{"compound": "ZrSnS4", "system": "sheet, -1% uniaxial strain in its plane, at right angles to a shortest lattice vector", "method": "LDA", "electron affinity [eV]": 6.46}
{"compound": "CuCl", "system": "sheet", "method": "HSE06", "electron affinity [eV]": 3.43}
{"compound": "MoTe2", "system": "isolated sheet", "method": "r2SCAN", "electron affinity [eV]": 3.93}
{"compound": "SnSb2S2Te2", "system": "isolated sheet, ε_biax = -1% in plane", "method": "r2SCAN+rVV10", "remark": "doubtful", "electron affinity [eV]": 3.97}
{"compound": "WMoTe4", "system": "sheet, +0.8% biaxial strain in its plane", "method": "r2SCAN", "electron affinity [eV]": 3.95}
{"compound": "WSe2", "system": "isolated sheet", "method": "rSCAN", "electron affinity [eV]": 3.72}
{"compound": "InS", "system": "isolated sheet, +0.75% in-plane uniaxial strain perpendicular to the shortest lattice vector", "method": "PBEsol", "electron affinity [eV]": 4.50}
{"compound": "MoWS4", "system": "isolated sheet, ε_biax = +3% in plane", "method": "PBEsol", "electron affinity [eV]": 4.47}
{"compound": "GeSSe", "system": "isolated sheet", "method": "PBE", "electron affinity [eV]": 5.79}
{"compound": "GeSb2S4", "system": "isolated sheet", "method": "PBE+D2", "remark": "doubtful", "electron affinity [eV]": 4.94}
{"compound": "Bi2Sb4Se3Te6", "system": "isolated sheet", "method": "PBEsol", "electron affinity [eV]": 4.56}
{"compound": "GeSb2Se2Te2", "system": "isolated sheet, ε_biax = +2.4% in plane", "method": "HSE06@PBE", "remark": "doubtful", "electron affinity [eV]": 5.51}
{"compound": "GeSc2Se4", "system": "isolated sheet, ε_biax = -1.5% in plane", "method": "HSE06", "remark": "doubtful", "electron affinity [eV]": 4.71}
{"compound": "ZnO", "system": "isolated sheet", "method": "LDA", "electron affinity [eV]": 4.01}
{"compound": "Hg6Si2O7", "system": "sheet, -1.2% uniaxial strain along a shortest lattice vector", "method": "LDA", "electron affinity [eV]": 2.86}
{"compound": "InSe", "system": "isolated sheet", "method": "RPBE", "electron affinity [eV]": 4.56}
{"compound": "AsI3", "system": "isolated sheet", "method": "PBE", "electron affinity [eV]": 4.05}
{"compound": "Bi2Sb2SeTe5", "system": "isolated sheet", "method": "optB86b-vdW", "remark": "doubtful", "electron affinity [eV]": 4.41}
{"compound": "GaInSe2", "system": "isolated sheet", "method": "optB86b-vdW", "remark": "doubtful", "electron affinity [eV]": 4.44}
{"compound": "GaInSSe", "system": "isolated sheet, uniaxial strain of +2% parallel to the shortest primitive vector", "method": "optB86b-vdW", "remark": "doubtful", "electron affinity [eV]": 4.88}
{"compound": "InCl", "system": "isolated sheet", "method": "LDA", "electron affinity [eV]": 2.86}
{"compound": "Ga4N3Cl3", "system": "isolated sheet", "method": "PBE+D3(BJ)", "remark": "doubtful", "electron affinity [eV]": 4.16}
{"compound": "InGa5Te6", "system": "sheet, -1.2% biaxial strain in its plane", "method": "r2SCAN+D3(BJ)", "electron affinity [eV]": 3.44}
{"compound": "WSeTe", "system": "isolated sheet, ε_biax = +3% in plane", "method": "PBEsol", "remark": "doubtful", "electron affinity [eV]": 3.64}
{"compound": "Hf3Zr2S10", "system": "sheet, +1.5% uniaxial strain along a shortest lattice vector", "method": "r2SCAN", "electron affinity [eV]": 5.14}
{"compound": "MnBr2", "system": "isolated sheet, ε_biax = +1% in plane", "method": "r2SCAN", "electron affinity [eV]": 3.86}
{"compound": "ZrSSe", "system": "isolated sheet, in the SnSSe lattice", "method": "PBEsol", "electron affinity [eV]": 5.21}
{"compound": "As2Se3", "system": "isolated sheet, ε_biax = +2.4% in plane", "method": "PBEsol", "electron affinity [eV]": 3.79}
{"compound": "ScBi2SbSe2Te4", "system": "isolated sheet, ε_biax = +6% in plane", "method": "PBE", "remark": "doubtful", "electron affinity [eV]": 5.02}
{"compound": "HfTiS4", "system": "sheet", "method": "PBEsol", "electron affinity [eV]": 5.67}
{"compound": "TlI", "system": "isolated sheet, ε_biax = +3% in plane", "method": "r2SCAN+rVV10", "electron affinity [eV]": 2.42}
{"compound": "LaYGeI2", "system": "sheet", "method": "MS2", "remark": "doubtful", "electron affinity [eV]": 4.31}